Computed values

- Ti6Si2As [P-62m]: PBEsol atomic volume 15.4 Å^3/atom
- Sr2ZnCd3Al2Si2 [C2]: HISS+SOC atomic volume 22.3 Å^3/atom